Computed values

1. pristine TiN(100) after an uptake of 8.4 O atoms nm⁻², recoil ejection of TiO from the surface, outward normal kick, whole TiO moiety with shared ligands, anchored by 1 Ti-N, 3 Ti-O and 1 O-Ti bonds, Ti 0.25 Å below the highest atom, 0.71 nm² cell, 0 K: r2SCAN d(Ti–N) for the bond to the surface before the kick 1.92 Å, pre-kick mean Ti-O bond length to the surface 1.95 Å, d(O–Ti) for the bond to the surface before the kick 1.79 Å, d(Ti-O) within the group, prior to the kick 1.89 Å, net Bader (AIM) charge on the group in the pre-recoil state 1.09 e, net atomic charge from Bader analysis of the Ti atom about to be kicked 2.17 e